* Ge1 Si9 in Cm, monoclinic: PBE lattice parameter a 6.740 Å, lattice constant b 3.892 Å, cell parameter along the c axis 16.03 Å
* B4 Fe2 Mo1 in Immm, orthorhombic, (001) slab, 6.3 Å thick: PBEsol work function 4.66 eV